At the LAK on r2SCAN geometries level, a Ga atom (neighbours O at 1.80, 1.82 and 1.86 Å; nearest metal Ga at 2.59 Å; 2.47 Å from the defect) at an O vacancy holding one H (charge 0; as H on metal; the missing O was bonded to 3 Ga; nearest metals Ga at 1.8 Å, Ga at 1.9 Å, Ga at 2.5 Å, Ga at 3.0 Å and Zn at 3.0 Å) in amorphous gallium-zinc oxide (5:1 Ga:Zn) (remark: a learned potential made the glass; this form is never the stable one in HSE06) shows a local s spin magnetization inside the PAW sphere of 0.021 electrons, a p-electron spin moment of the atom within its PAW sphere of 0.058 electrons and a d-orbital spin population in the atom's PAW sphere of 0.024 electrons. At the LAK on r2SCAN geometries level, an In atom (neighbours O at 2.11, 2.14, 2.23, 2.24, 2.28 and 2.35 Å; nearest metal Ga at 3.03 Å; 5.74 Å from the defect) at an O vacancy with one H 2.5 Å away (charge 0; as H on metal; the missing O was bonded to 2 In and 2 Zn; the metals nearest to the vacant site are In at 2.3 Å, Zn at 2.4 Å, Zn at 2.4 Å, In at 2.8 Å and Zn at 2.9 Å) in amorphous InGaZnO4 (remark: a learned potential made the glass; it may ionize in a larger cell; this form is never the stable one in HSE06) shows a local s spin magnetization inside the PAW sphere of 0.007 electrons, a p-electron spin moment of the atom within its PAW sphere of 0.002 electrons and a d-orbital spin population in the atom's PAW sphere of 0.001 electrons. According to r2SCAN, an H atom (neighbours In at 1.80 Å (which has 4 O), Zn at 1.85 Å (3 O); nearest O at 2.80 and 2.81 Å) at an O vacancy holding one H (charge 0; as H on metal; the missing O was bonded to 2 In and 1 Zn; nearest metals Zn at 1.8 Å, In at 1.8 Å, In at 3.3 Å, Ga at 3.5 Å and In at 3.5 Å) in non-crystalline In–Ga–Zn oxide with [In]:[Ga]:[Zn] = 4:2:3 (remark: a learned potential made the glass; it may ionize in a larger cell; this form is never the stable one in HSE06) has a local s spin magnetization inside the PAW sphere of 0.006 electrons. At the HSE06 on r2SCAN geometries level, a Ga atom (neighbours O at 1.88, 1.91 and 1.91 Å; nearest metal Ga at 3.00 Å; 3.88 Å from the defect) with the most spin in its sphere at an O vacancy holding one H (charge 0; as H on metal; the missing O was bonded to 3 Ga; nearest metals Ga at 1.9 Å, Ga at 2.1 Å, Ga at 2.1 Å, Ga at 3.1 Å and Ga at 3.6 Å) in amorphous Ga2O3 (remark: a learned potential made the glass; this form is never the stable one in HSE06) shows a local s spin magnetization inside the PAW sphere of 0.224 electrons, a p-electron spin moment of the atom within its PAW sphere of 0.095 electrons and a d-orbital spin population in the atom's PAW sphere of 0.007 electrons. At the r2SCAN level, an In atom (neighbours O at 2.05, 2.21 and 2.24 Å; H at 1.85 Å; nearest metal Ga at 3.03 Å; 1.69 Å from the defect) at an O vacancy with one H 2.2 Å away (charge 0; as H on metal; the missing O was bonded to 2 In and 1 Ga; the metals nearest to the vacant site are In at 1.7 Å, Ga at 1.9 Å, In at 2.9 Å, Zn at 3.2 Å and In at 3.4 Å) in non-crystalline In–Ga–Zn oxide with [In]:[Ga]:[Zn] = 3:1:1 (remark: a learned potential made the glass; it may ionize in a larger cell; this form is never the stable one in HSE06) shows a local s spin magnetization inside the PAW sphere of 0.035 electrons, a p-electron spin moment of the atom within its PAW sphere of 0.036 electrons and a d-orbital spin population in the atom's PAW sphere of 0.014 electrons. At the r2SCAN level, an O atom (neighbours Zn at 1.92 Å (which has 3 O), In at 2.14 Å (6 O), In at 2.16 Å (4 O), Zn at 2.16 Å (4 O); 2.55 Å from the defect) at an O vacancy with one H 2.6 Å away (charge 0; as H on metal; the missing O was bonded to 3 In and 1 Zn; the metals nearest to the vacant site are In at 1.8 Å, Zn at 1.9 Å, In at 2.2 Å, In at 2.7 Å and In at 3.4 Å) in amorphous indium-zinc oxide (2:1 In:Zn) (remark: a learned potential made the glass; the structure isn't a minimum in HSE06; it may ionize in a larger cell; this form is never the stable one in HSE06) shows a local s spin magnetization inside the PAW sphere of 0.004 electrons and a p-electron spin moment of the atom within its PAW sphere of 0.046 electrons. According to HSE06 on r2SCAN geometries, an O atom (neighbours Ga at 1.85 Å (which has 4 O), Ga at 1.86 Å (3 O), Zn at 1.91 Å (4 O); 2.82 Å from the defect) at an O vacancy holding one H (charge 0; as H on metal; the missing O was bonded to 1 Ga and 2 Zn; nearest metals Ga at 1.7 Å, Zn at 2.0 Å, Zn at 2.1 Å, Ga at 2.9 Å and Zn at 3.3 Å) in amorphous gallium-zinc oxide (1:1 Ga:Zn) (remark: a learned potential made the glass; it may ionize in a larger cell; this form is never the stable one in HSE06) has a local s spin magnetization inside the PAW sphere of 0.010 electrons and a p-electron spin moment of the atom within its PAW sphere of 0.025 electrons. At the LAK on r2SCAN geometries level, a Zn atom (neighbours O at 1.93, 1.95, 1.97 and 2.07 Å; nearest metal Zn at 2.71 Å; 3.67 Å from the defect) at an O vacancy holding one H (charge 0; as H on metal; the missing O was bonded to 4 Zn; nearest metals Zn at 1.8 Å, Zn at 1.9 Å, Zn at 2.1 Å, Zn at 2.4 Å and Zn at 3.6 Å) in amorphous gallium-zinc oxide (1:5 Ga:Zn) (remark: a learned potential made the glass; this form is never the stable one in HSE06) shows a local s spin magnetization inside the PAW sphere of 0.003 electrons, a p-electron spin moment of the atom within its PAW sphere of 0.002 electrons and a d-orbital spin population in the atom's PAW sphere of 0.001 electrons.